- MgV3O7 (space group Pnma, #62): r2SCAN+U enthalpy of formation -2.57 eV atom⁻¹
- Zn3Al12Ge (space group P4/mmm, #123): r2SCAN meta-GGA enthalpy of formation 0.07 eV atom⁻¹
- AmP3O9 (space group C2221): r2SCAN meta-GGA enthalpy of formation -2.59 eV atom⁻¹
- K3PrY2Te6 (space group C2/m): r2SCAN+rVV10 enthalpy of formation -1.67 eV atom⁻¹